Calculated properties

Compound; Symmetry; Theory; Result
C13H8ClNO3; P-1; r2SCAN+rVV10; "electron effective mass at 10° from [1−1−1] 5.8 m_e; electron effective mass at 22° from [1−11] 22 m_e; electron effective mass at 19° from [110] 26 m_e"
Ag2Sc2HfS6; P-31m; r2SCAN meta-GGA; "effective mass of conduction electrons within the a–b plane 0.57 m_e; electron effective mass along the c axis 0.92 m_e"